Computed values

| crystal | symmetry | system | functional | result |
|---|---|---|---|---|
| Hf4GaGeSi2 | #187 | - | GGA-PBEsol | elastic constant C33 195.1 GPa; elastic constant C44 100.7 GPa; Poisson's ratio (Hill average) 0.322; longitudinal speed of sound in a polycrystal 4.287 km/s; transverse speed of sound in a polycrystal 2.197 km/s; elastic Debye temperature 273.4 K |
| BaCoC2O6 | R-3m | spins alternating (10-11) planes | GGA-PBEsol | largest spin moment on one atom 2.519 μB; energy relative to the ferromagnetic start -52.96 meV per Co atom |